Computed values

With HSE06, we obtain for copper scandium selenide (CuScSe<sub>2</sub>) [P3m1] a theoretical least direct gap of 2.24 eV.